Q: What does DFT-PBEsol give for HfV3Ga2C2 (P3m1)?
A: The electron-phonon resistivity at 300 K is 39 μΩ·cm.